First-principles data

Q: What does r²SCAN+rVV10 give for the (100) facet of NaMg2AlS4 (I-42m) (15.0-Å-thick slab)?
A: The electron affinity is 3.59 eV.

Task: estimate the r²SCAN+rVV10 result for a nanosheet of YI3 (R-3) (1 monolayer).
Answer: electron affinity 3.41 eV

Task: estimate the r2SCAN result for a (11-20)-oriented film of SrGeF (thickness t ≈ 8 Å (ordered-cell indices), Pb substitution at the outermost Ge sites).
Answer: electron affinity 3.10 eV

Q: What does r²SCAN+SOC give for a nanosheet of Ti2SnPtSe8 (C2/m) (2L)?
A: The electron affinity is 5.44 eV.

Q: What does PBEsol give for the (001) facet of huanzalaite (MgWO4) (7.4-Å-thick slab)?
A: The electron affinity is 4.12 eV.

Q: What does r2SCAN give for a (100)-oriented film of Ca4GeS5 (thickness ≈ 9 Å, indices referred to the ordered cell)?
A: The electron affinity is 1.87 eV.

Q: What does r2SCAN give for a nanosheet of InCrS3 (Cmc21) (2L)?
A: The electron affinity is 5.02 eV.

Q: What does r²SCAN+rVV10 give for a nanosheet of Mg2VI6 (C2/m) (1 monolayer)?
A: The electron affinity is 3.08 eV.